First-principles data

Formula & Symmetry & System & Theory & Result & experiment \\
\hline
Ga$_{5}$Mn$_{5}$Li$_{2}$ & P4/mmm & - & r2SCAN meta-GGA & formation energy per atom -0.22 eV per atom & - \\
K2ZnSi & Cmcm & - & r2SCAN meta-GGA & cell volume per atom 30.5 Å^3/atom & - \\
antifluorite Ag2Te & Fm-3m & - & HSE06 hybrid DFT & calculated energy gap 0.06 eV & Ag2Te (P21/c): band gap 0.06 eV \\
TiSi$_{5}$O$_{12}$ & I$\bar{4}$ & temperature: 1200 & PET-MAD corrected by r2SCAN & linear thermal expansivity α averaged over 300–1200 K in molecular dynamics with a DFT-corrected ML force field -3.3 ppm/K; axial CTE anisotropy α$_{max}$ − α$_{min}$ (300–1200 K, MD with a DFT-corrected potential) 0.5 ppm/K; magnitude of the average coefficient of linear thermal expansion between 300 and 1200 K 3.3 ppm/K & - \\